Simulation summary

Formula	Case	Theory	A_iso(¹³C) [MHz]	b(¹³C) (where A∥ = a + 2b) [MHz]	Voronoi spin population of the atom [electrons]
4H-SiC	C_i–Mg_Si complex, 4H polytype, charge +1, spin 1/2, on the quasi-cubic site of Si, about Cs symmetry, nucleus: C with 4 Si at 1.87 to 1.90 Å, 4.27 Å from the atom with the most spin, mean of 2 alike	DD-PBE0 on HSE06 geometries	11.2	1.76	0.016